Calculated properties

gas-phase reaction SiH3(NEt2) → SiH2 + HNEt2 by CCSD(T)//PBE0-D3(BJ) (remark: not checked against measurements) -> reaction enthalpy at 298 K 265.2 kJ mol⁻¹
gas-phase silylation reaction TiI₄ + SiH₂Cl₂ → Ti(SiHCl₂)I₃ + HI by r2SCAN-D4//ωB97X-D3(BJ) (remark: not checked against measurements) -> enthalpy of reaction at 298 K 164.4 kJ mol⁻¹
gas-phase addition reaction of RuO₄ with SiH₄ giving RuO₂(SiH₃O)(OH) by PBE0-D3(BJ)//ωB97X-D3(BJ) (remark: not checked against measurements) -> enthalpy of reaction at 298 K -305.1 kJ mol⁻¹
the gas-phase reaction MoOCl4 → MoOCl3 + Cl by ωB97M-V//PBE0-D3(BJ) -> reaction enthalpy at 298 K 181.2 kJ mol⁻¹
gas-phase reaction Al(CH3CH(CH2)CH3)3 → Al(CH3CH(CH2)CH3) + CH3CH(CH3)CH2CH2CH(CH3)CH3 by PBE0-D3(BJ) (remark: not checked against measurements) -> reaction enthalpy at 298 K 141.1 kJ mol⁻¹, ΔS_rxn (298 K, 1 bar) 189 J/(mol K)
the gas-phase reaction MoOF4 + cyclo[OSiH2OSiH2OSiH2OSiH2] → MoO(OSiH2OSiH2OSiH2OSiH2F)F3, second reactant: a molecular model of a siloxane ring of four Si; surface modeled: silica by PW6B95-D3(BJ)//ωB97X-D3(BJ) (remark: not checked against measurements; the new group bends back onto the metal, which a surface may not allow) -> enthalpy of reaction at 298 K -81.3 kJ mol⁻¹
the gas-phase reaction SiPh(OMe)3 + HF → SiF(OMe)3 + C6H6 by PBE0-D3(BJ) (remark: not checked against measurements) -> reaction enthalpy at 298 K -134.4 kJ mol⁻¹, ΔS_rxn at 298 K and 1 bar 7 J/(mol K)
gas-phase reaction Ta(OEt)5 → TaH(OEt)4 + MeCHO by CCSD(T)//PBE0-D3(BJ) (remark: not checked against measurements) -> reaction enthalpy at 298 K 202.3 kJ mol⁻¹
the gas-phase reaction Sc(OiPr)3 + NH3 → Sc(NH2)(OiPr)2 + iPrOH by PBE0-D3(BJ) (remark: not checked against measurements) -> reaction enthalpy at 298 K 73.7 kJ mol⁻¹, ΔS_rxn at 298 K and 1 bar 24 J/(mol K)
gas-phase reaction SiI2(CH3)2 → SiI(CH3)2 + I by ωB97M(2)//PBE0-D3(BJ) -> reaction enthalpy at 298 K 322.6 kJ mol⁻¹
gas-phase oxidative addition MoCp(CO)(NO) + H2O → MoHCp(OH)(CO)(NO) by PBE0-D3(BJ)//ωB97X-D3(BJ) (ωB97X-V for some structures) (remark: the same calculation in ωB97M-V missed its lab check on transition metals' reaction enthalpies) -> enthalpy of reaction at 298 K -69.1 kJ mol⁻¹
gas-phase oxidative addition Ir(MeCp) + CH4 → IrH(MeCp)(CH3) by PBE0-D3(BJ)//ωB97X-D3(BJ) (remark: the same calculation in ωB97M-V missed its lab check on transition metals' reaction enthalpies; strong spin-orbit coupling is left out) -> enthalpy of reaction at 298 K -216.0 kJ mol⁻¹